YScIn2N4 (yttrium scandium indium nitride) [R3m, No. 160] by PET-OMat-S (machine-learned potential) → Voigt–Reuss–Hill shear modulus 95.01 GPa, polycrystalline Young's modulus (Hill) 238.1 GPa, c11 310.3 GPa, c12 97.45 GPa, c13 80.10 GPa, c33 309.0 GPa
LaYCu2O4 [P-3m1], 1 + 1 superlattice by DFT (PBEsol) → Voigt–Reuss–Hill shear modulus 28.13 GPa, polycrystalline Young's modulus (Hill) 78.17 GPa, maximum zone-centre vibrational frequency of the computational cell 722.5 cm-1, Poisson's ratio (Hill) 0.389
ordered K1.5Rb0.5Se0.5Te0.5 [R3m, No. 160] by MACE-MPA-0 (machine-learned potential) → Voigt–Reuss–Hill shear modulus 7.09 GPa, polycrystalline Young's modulus (Hill) 17.88 GPa, maximum zone-centre vibrational frequency of the computational cell 119.2 cm-1, ΔH_mix relative to Rb4SeTe (R-3m) and K4SeTe (R-3m) 0.351 meV per atom, Poisson's ratio (Hill) 0.261, polycrystalline longitudinal sound velocity 2.928 km/s
ordered Ga0.2In0.8P0.4As0.6 [I-4m2, No. 119] by DFT (PBEsol) → Voigt–Reuss–Hill shear modulus 30.49 GPa, polycrystalline Young's modulus (Hill) 78.59 GPa, c11 108.6 GPa, c12 28.54 GPa, c13 48.55 GPa, c33 89.65 GPa
KCd2InTe4 (potassium cadmium indium telluride) [I-42m, No. 121] by MACE-MPA-0 (machine-learned potential) → Voigt–Reuss–Hill shear modulus 5.38 GPa, polycrystalline Young's modulus (Hill) 14.94 GPa, c11 39.92 GPa, c12 23.10 GPa, c13 22.30 GPa, c33 19.72 GPa
TaRuAs (tantalum ruthenium arsenide) [F-43m, No. 216] by PET-MAD-S 1.6+D3(BJ) (machine-learned potential) → Voigt–Reuss–Hill shear modulus 71.16 GPa, polycrystalline Young's modulus (Hill) 190.8 GPa, c11 277.1 GPa, c12 161.2 GPa, c44 81.61 GPa, Poisson's ratio (Hill) 0.341
Zr2Ti3VC6 (zirconium titanium vanadium carbide) [P4/mmm, No. 123] by PET-MAD-S 1.6 (machine-learned potential) → Voigt–Reuss–Hill shear modulus 164.6 GPa, polycrystalline Young's modulus (Hill) 397.5 GPa, c11 447.1 GPa, c12 146.5 GPa, c13 89.41 GPa, c33 492.5 GPa
Li2PbF6 (lithium lead fluoride) [P-31m, No. 162] by PET-MAD-S 1.6 (machine-learned potential) → Voigt–Reuss–Hill shear modulus 36.56 GPa, polycrystalline Young's modulus (Hill) 91.40 GPa, c11 99.16 GPa, c12 32.48 GPa, c13 44.68 GPa, c33 109.1 GPa
MgAgAsO4 [Cmcm] by DFT (PBEsol) → Voigt–Reuss–Hill shear modulus 40.01 GPa, polycrystalline Young's modulus (Hill) 106.8 GPa, Poisson's ratio (Hill) 0.335, polycrystalline longitudinal sound velocity 5.473 km/s, transverse sound velocity vt of the polycrystalline aggregate 2.728 km/s
TlGeSbBr6 [P312] by PET-OMat-S (machine-learned potential) → Voigt–Reuss–Hill shear modulus 4.82 GPa, polycrystalline Young's modulus (Hill) 12.84 GPa, c11 23.68 GPa, c12 13.34 GPa, c13 8.90 GPa, c33 13.14 GPa
ordered In0.25Al0.75P0.5Sb0.25As0.25 [Cm, No. 8] by PET-OMAD-S (machine-learned potential) → Voigt–Reuss–Hill shear modulus 32.21 GPa, polycrystalline Young's modulus (Hill) 83.01 GPa, maximum zone-centre vibrational frequency of the computational cell 388.2 cm-1, ΔH_mix relative to InAl3P2Sb2 (Cmm2) and InAl3P2As2 (Cmm2) 9.221 meV per atom, Poisson's ratio (Hill) 0.289, theoretical Vickers hardness (Hv, empirical model) 4.863 GPa
Ag-In compound Ag6In [C2/m, No. 12] by MACE-MPA-0 (machine-learned potential) → Voigt–Reuss–Hill shear modulus 21.87 GPa, polycrystalline Young's modulus (Hill) 59.82 GPa, Poisson's ratio (Hill) 0.368, polycrystalline longitudinal sound velocity 3.279 km/s, transverse sound velocity vt of the polycrystalline aggregate 1.498 km/s, elastic-constant Debye temperature TD 189.9 K